DFT results

crystal  symmetry  theory  result  experiment
CsTlBr4  P212121  r2SCAN+rVV10  B/G 2.26; v_l 1.94 km/s; transverse sound velocity 1.02 km/s; average sound speed v_avg 1.15 km/s; Debye temperature 103 K; minimum lattice thermal conductivity 0.20 W/m·K  -
La2TiP2N6  R-3m  r²SCAN  occupation n_5d per La atom 1.3; occupied La 5d band centre relative to the VBM -3.41 eV; occupation n_4f per La atom 0.2; occupied La 4f band centre relative to the VBM -2.30 eV; occupation n_3d per Ti atom 2.2; occupied Ti 3d band centre relative to the VBM -4.42 eV  -
SrNi2Ti2O7  Fmm2  HSE  calculated bandgap 3.88 eV  -
CaRh2Al2  P4/mbm  r²SCAN  width of the energy range where the principal components of Re ε differ in sign 0.00 eV; interband ε_2 averaged over 800–2500 nm 21  -
K3Ce3TiS8  R-3m  r2SCAN+rVV10  shortest Ti–S distance 2.51 Å; shortest Ce–S distance 2.82 Å; shortest K–S distance 3.15 Å  -
RbLiMgS2  I-4m2  r²SCAN  calculated bandgap 3.87 eV  -
Ti3PtAl2N  Fd-3m  r²SCAN  DOS at E_F with SOC 0.43 per eV per atom; cohesive energy E_c including the spin-orbit interaction 5.66 eV atom⁻¹  -
Gd2O2IBr  P4mm  r2SCAN+rVV10 shifted to the HSE06 gap  RI at 589 nm (polarization ⊥ c) 2.15; real part of the refractive index for E ∥ c at 589 nm 2.05  -
CoNiZnGa  F-43m  r²SCAN  volume per atom 11.8 Å3/atom  -
PdCu9Au2  P4/mmm  r²SCAN  E_f -0.07 eV atom⁻¹  -
Ni5GeSi  P4/mmm  r²SCAN  E_f -0.32 eV atom⁻¹  -
Ca2Ni12Cu5  R-3m  r²SCAN  net magnetic moment μ 0.31 μB per atom  -
CuI (copper monoiodide)  P3m1  r2SCAN shifted to the HSE06 gap + spin-orbit coupling  refractive index in the long-wavelength limit 2.32; ion-clamped dielectric constant 5.41; n(589 nm) 2.44; optical birefringence (λ → ∞) 0.071; birefringence (λ = 589 nm) 0.084; direct absorption onset at α = 1 μm⁻¹ 2.95 eV  CuI (F-43m): electronic permittivity = 5.5 (optical dielectric constant); CuI (marshite, zincblende, F-43m): refractive index = 2.385 (at 535 nm)
LiFeO2  Pna21  r2SCAN+U shifted to the HSE06 gap  direct absorption onset at α = 1 μm⁻¹ 4.73 eV; calculated absorption onset energy minus bandgap 0.09 eV; direct absorption onset at α = 10 μm⁻¹ 4.80 eV; absorption coefficient at 589 nm from direct transitions 0.00 per μm; ideal solar cell efficiency for a 0.5 μm thick absorber with direct absorption only 0.0 %  -
Ti2Si  P6_3/mmc  r²SCAN  electric field gradient V_zz at Si 1.36 ×10²¹ V/m²; η of the EFG at Si 0.00  -
AgSnGeS4  Imma  r²SCAN  shortest Ag–S distance 2.45 Å; shortest Ge–S distance 2.55 Å; shortest Sn–S distance 2.56 Å  -